SnCa2O4 (#55), (111) facet by DFT-r2SCAN → ionization energy 5.02 eV
PtMgO3 (#161), (11-20) facet by DFT-r2SCAN → ionization energy 6.19 eV
ZnWN2 (P63/mmc), (0001) surface by DFT-r2SCAN → ionization energy 4.38 eV
Pb2SrGe2O7 (#167), (0001) facet by DFT-r2SCAN → ionization energy 5.94 eV
Ca5Fe2N4 (P4/ncc), (001) surface by DFT-r2SCAN → ionization energy 2.01 eV
WCaO4 (#12), (110) facet by DFT-r2SCAN → ionization energy 6.89 eV
Sn2CaSrO6 (#59), (103) facet by DFT-r2SCAN → ionization energy 4.79 eV
ZrSr2O4 (#61), (001) facet by DFT-r2SCAN → ionization energy 4.33 eV
BP (#186), (10-10) facet by r²SCAN+rVV10 → ionization energy 5.62 eV
HfLi2Cs2O4 (#12), (11-1) facet by DFT-r2SCAN → ionization energy 3.70 eV
ZrBaSb2O6 (#164), (10-10) facet by DFT-r2SCAN → ionization energy 5.21 eV
WB6O12 (#148), (02-21) facet by DFT-r2SCAN → ionization energy 8.09 eV
AlTlGeSiO6 (#88), (101) facet by DFT-r2SCAN → ionization energy 6.36 eV
PdBeSe2 (#131), (114) facet by DFT-r2SCAN → ionization energy 5.88 eV
AlCr(BO3)2 (R-3), (10-14) surface by DFT-r2SCAN → ionization energy 6.82 eV
IrNaSe2 (#227), (100) facet by r²SCAN+rVV10 → ionization energy 4.48 eV